We ran PBEsol ΔSCF on r2SCAN+rVV10 geometries on a surface Al atom (bonded to 3 O, and to N of the adsorbate; 0.2 Å below the adsorbate-free surface's top heavy atom) beside intact adsorbed HNMe2 on clean a-Al2O3 slab (coverage 0.90 × 10¹⁴ cm⁻²) (remark: one small patch, and a learned potential made the glass) and found that its Al 2p3/2 binding energy shift relative to the substrate peak is -0.77 eV.

We ran PBEsol ΔSCF on r2SCAN+rVV10 geometries on a surface Al atom (bonded to 3 N, and to P of the adsorbate; 1.7 Å below the adsorbate-free surface's top heavy atom) beside intact adsorbed PH3 on AlN(0001) with 75% F coverage relative to the top-layer Al sites (coverage 1.00 × 10¹⁴ cm⁻²) (remark: its lab check passed, but had no case like this; the slab has an unscreened polarization field; the slab's own field lowers the top's lines by roughly 0.55 eV against the substrate's; a bond of the surface opens) and found that its Al 2p3/2 binding energy shift relative to the substrate peak is 0.02 eV.